Calculated properties

We ran r2SCAN+D3(BJ) on Ti6Si2CF6 (P-31m) and found that its theoretical density is 3.769 g cm⁻³, its average nearest-neighbor distance ⟨d_NN⟩ is 2.120 angstrom, its unit-cell parameter a is 5.903 angstrom, its lattice parameter c is 6.852 angstrom, its avg. distance from C to its 6 NNs is 2.068 angstrom and its avg. distance from Si to its 6 NNs is 2.499 angstrom.